DFT results

Crystal	Space group	Case	Functional	Remark	Result
monoclinic LaCuC2O6	P21, monoclinic	spin-unpolarized	r2SCAN+rVV10	-	atomic volume 12.5 Å³/atom
orthorhombic InCu6P3	Pmm2, orthorhombic	-	r2SCAN+rVV10	-	E_f -0.11 eV atom⁻¹
rhombohedral Cr5Ge	R-3m, rhombohedral	-	r²SCAN	-	E_f 0.05 eV atom⁻¹
orthorhombic Co2Hf2H	Cmce, orthorhombic	-	GGA-PBEsol	the magnetic order is undecided	net magnetization 0.00 μB/atom